Simulation summary

With r2SCAN+rVV10, we obtain for triclinic Li2SrPaBr8 in P-1 a conduction-band effective mass of 10.00 m0. Calculations on monoclinic La2MgMoO6 in P21/c with r2SCAN+U yield a net spin moment of 0.00 Bohr magnetons per atom. With r2SCAN, we obtain for ZrPd2P2 in P-3m1 a number of 4d electrons per zirconium atom in filled states of 3.1, an E_F-referenced center of mass of the occupied Zr 4d partial DOS of -3.07 eV, a number of 4d electrons per palladium atom in filled states of 9.2, an E_F-referenced center of mass of the occupied Pd 4d partial DOS of -3.99 eV, a number of 3p electrons per phosphorus atom in filled states of 3.7 and an E_F-referenced center of mass of the occupied P 3p partial DOS of -4.45 eV. With r2SCAN shifted to the HSE06 gap, we obtain for BaAg2SiO4 in I-42m a RI (long-wavelength limit) of 1.95, an optical dielectric constant of 3.79, a real part of the complex refractive index at 589 nm of 1.99, a double refraction at long wavelengths of 0.015, a 589 nm birefringence of 0.021 and an absorption threshold for vertical transitions at α = 1 μm⁻¹ of 3.50 eV. Calculations on triclinic C26H22CuN8O12 in P-1 with r2SCAN+rVV10 yield a hull distance of 236 meV/atom, a cohesive energy (E_coh) of 5.10 eV/atom and a theoretical density of 1.76 g/cm3. With r2SCAN, we obtain for tetragonal Sc5InGa4 in P4/mmm a K_0 of 80 GPa. Calculations on tetragonal CaPbSe2 in P4/mmm with r2SCAN+rVV10 shifted to the HSE06 gap yield a n_o(589 nm) of 4.19 and an index of refraction for c-polarized light (589 nm) of 4.00. With r2SCAN, we obtain for orthorhombic LaCoNi in Imma (remark: metallic, and in good metals electrons carry most of the heat) a Pugh's ratio B/G of 2.62, a longitudinal wave velocity of 4.18 km s⁻¹, a shear-wave speed c_s of 2.10 km s⁻¹, a Debye-averaged speed of sound of 2.36 km s⁻¹, a Debye temperature (Θ_D) of 261 K and a κ_L,min of 0.64 W/(m K). With r2SCAN, we obtain for monoclinic Y3Ag4In2 in C2/m a real permittivity ε′ at 633 nm of -7.0 and an imaginary part of the relative permittivity at 633 nm of 11. Calculations on cubic Ca6In2N in Fm-3m with r2SCAN yield a CIE L* of 74, a CIELAB red-green coordinate a* of 0.00, a CIELAB b* of 7 and a colour coordinate C* (CIELAB) of 7. Calculations on cubic CsYbCl3 in Pm-3m with r2SCAN+rVV10 yield a K_0 of 31 GPa. With r2SCAN, we obtain for ScWSi in Pnma a Fermi-level density of states of 0.41 per eV per atom. With r2SCAN, we obtain for triclinic In4Sn3O12 in P1 a number of 5p electrons per tin atom in filled states of 0.9, a centre of gravity of the occupied Sn 5p states with respect to the top of the valence band of -3.47 eV, a number of 2p electrons per oxygen atom in filled states of 5.0 and a centre of gravity of the occupied O 2p states with respect to the top of the valence band of -2.05 eV. With r2SCAN+rVV10, we obtain for trigonal LiSnAsF6 in P3 a number of 4p electrons per arsenic atom in filled states of 1.3, a centre of gravity of the occupied As 4p states with respect to the top of the valence band of -5.35 eV, a number of 2p electrons per fluorine atom in filled states of 5.6 and a centre of gravity of the occupied F 2p states with respect to the top of the valence band of -4.16 eV. With r2SCAN shifted to the HSE06 gap, we obtain for trigonal PbYIO6 in P-31c an absorption threshold for vertical transitions at α = 1 μm⁻¹ of 3.46 eV, a calculated E_onset − E_g of 0.16 eV, an absorption threshold for vertical transitions at α = 10 μm⁻¹ of 4.01 eV, an optical absorption coefficient for vertical transitions at a wavelength of 589 nm of 0.00 per μm and an ideal solar conversion efficiency of a 0.5 micron thick PV cell without phonon-assisted absorption of 1.4 %. With r2SCAN+rVV10, we obtain for Rb2NaBiCl6 in P21/c a DOS effective mass m_d* of the conduction band of 1.1 m0, a N_c at 300 K of 2.7e+19 per cm³, a spacing of the two lowest CBs of 0.03 eV, a hole mass of 6.5 m0, a density-of-states mass m_d* for holes of 9.0 m0 and a 300 K effective density of valence-band states N_V of 6.8e+20 per cm³. Calculations on monoclinic Li2Tl2IrO6 in C2/m with r2SCAN yield a Fermi-level density of states g(E_F) in the presence of SOC of 0.26 per eV per atom. With r2SCAN, we obtain for rhombohedral BaSiF6 in R-3m an E(VB) − E(VB−1) of 0.00 eV. With HSE06, we obtain for monoclinic Sr6RuIr2O12 in C2/m a calculated bandgap energy of 0.00 eV. With r2SCAN, we obtain for monoclinic Cs2MgGeO4 in Pc a number of 2p electrons per oxygen atom in filled states of 5.3 and a centre of gravity of the occupied O 2p states with respect to the top of the valence band of -1.46 eV. Calculations on Hf2FeGe in P21/m with r2SCAN yield a mean Bader charge on hafnium atoms of 1.38 e, a mean Bader charge on iron atoms of -1.20 e and a mean Bader charge on germanium atoms of -1.55 e. With r2SCAN+rVV10, we obtain for EuAg2GeSe4 in I222 an effective electron mass in the a direction of 0.38 m0, a m_e* along c of 0.38 m0 and an electron effective mass along b of 0.47 m0. Calculations on CsCu2ICl2 in P21/m with r2SCAN+rVV10 yield a band-gap shift per unit pressure of 81.1 meV/GPa, a calculated derivative of the band gap with respect to ln V of -1.46 eV, a calculated dE_g^dir/d ln V of -1.46 eV and a hydrostatic bulk modulus of 18.0 GPa. Calculations on rhombohedral Rb3Au3As2 in R-3m with r2SCAN+rVV10 shifted to the HSE06 gap yield a RI (long-wavelength limit) of 2.81, an optical dielectric constant of 7.88, a real part of the complex refractive index at 589 nm of 3.53, a double refraction at long wavelengths of 0.175, a 589 nm birefringence of 0.580 and an absorption threshold for vertical transitions at α = 1 μm⁻¹ of 1.91 eV.